Simulation summary

DFT-r2SCAN gives FePd13 in C2/m a DOS(EF) of 1.00 per eV per atom. DFT-r2SCAN gives VCrP in P-62m a DOS(EF) of 0.72 per eV per atom. r2SCAN+rVV10 predicts that Ra4Pd in P2/m has a DOS(EF) of 0.57 per eV per atom. DFT-r2SCAN predicts that orthorhombic Au4 Ba1 Si1 in Cmcm has a DOS(EF) of 0.29 per eV per atom. DFT-r2SCAN gives orthorhombic Ba2 F5 in Ibam a DOS(EF) of 0.13 per eV per atom. DFT-r2SCAN gives tetragonal Mn1 Pt2 in I41/amd a DOS(EF) of 0.35 per eV per atom. r2SCAN+rVV10 gives BaCaSb4 in Pm a DOS(EF) of 0.054 per eV per atom. DFT-r2SCAN predicts that tetragonal Fe6 Ge1 Ti1 in P4/mmm has a DOS(EF) of 0.58 per eV per atom. DFT-r2SCAN predicts that hexagonal Al1 Ce1 Ni1 in P-62m has a DOS(EF) of 0.64 per eV per atom. DFT-r2SCAN predicts that orthorhombic Ag5 Au6 Mn1 in Immm has a DOS(EF) of 0.30 per eV per atom. r2SCAN+rVV10 gives monoclinic Ba2 Pt1 Sb2 in C2/m a DOS(EF) of 0.38 per eV per atom. DFT-r2SCAN predicts that monoclinic Ag2 Mg1 Pd2 in C2/m has a DOS(EF) of 0.32 per eV per atom.